Simulation summary

tetragonal BaAg12 in I4/mmm by DFT (r2SCAN) => spectral width of the indefinite-permittivity range 0.00 eV, interband ε2 averaged over 800–2500 nm 52